{"formula": "Lu2GaInO6", "sg": "C2/m, no. 12", "xc": "DFT (r2SCAN)", "enthalpy of mixing ΔH_mix from the Cmcm end members GaLuO3 and InLuO3 [meV per atom]": 13.53}